Compound	Symmetry	Case	Functional	Remark	Result
TaMo3Ir8Co4	Cm	-	BLYP	doubtful: it includes the strain energy of another functional's geometry	excess enthalpy over a mechanical mixture of Ama2 TaIr2Co and Ama2 MoIr2Co -4.164 meV/atom
MoS7SeW3	Pm, no. 6	neutral W_i, 24 atoms/cell	mBEEF	doubtful: the moment doesn't fit the electron count, so bands are partly filled on this k-mesh	net spin magnetic moment per cell 0.826 μB; maximum spin magnetic moment on a single atom 0.199 μB
La3Cu4P4O2	I4/mmm	-	N12	doubtful: it includes the strain energy of another functional's geometry	formation energy from the elements -1.47 eV per atom
B4LaPrRh6	P6/mmm, no. 191	-	DFT-PBEsol	-	magnetic moment 0.16 Bohr magnetons per atom
SnSi4C2Ge3	Cm	Bi substituting for Si (next to 2 C), 1 in 12	DFT-PBEsol	-	ΔE_sub 1.27 eV
AlAs4In5N2	P3m1, no. 156	Si_As (site 1 of 4), site fraction 1/12	DFT-r2SCAN	-	lattice parameter a 3.978 Å; c 19.88 Å; avg. dopant–NN distance (4 neighbors) 2.523 Å; relative variation of the volume per atom -0.573 %
AlCa2Ge3Pd4	P-4m2, no. 115	neutral V_Pd (site 3 of 3), 30-atom cell, μi = μi(pure element)	DFT-HSE06	doubtful: it includes the strain energy of another functional's geometry	formation enthalpy 2.12 eV
C2TeY4	R-3m, no. 166	-	PET-MAD-S 1.6 (machine-learned potential)	without LO-TO splitting	maximum zone-center phonon frequency (no LO-TO splitting) 436 cm-1